Simulation summary

Compound & System & Functional & Remark & Length of the O–Ga bond [Å] & Length of the O–In bond [Å] & Surface–adsorbate O–In bond length [Å] \\
\hline
clean amorphous InGaZnO4 surface & surface O atom (bonded to Ga and In, and to In of the adsorbate; 0.1 Å below the adsorbate-free surface's top heavy atom) beside adsorbed InCp (with a ligand detached from its metal), at a coverage of 0.86/nm² & r2SCAN+rVV10 & one small patch, and a learned potential made the glass; partly dissociated, with a bond stretched by over 18% & 1.84 & 2.07 & 2.21 \\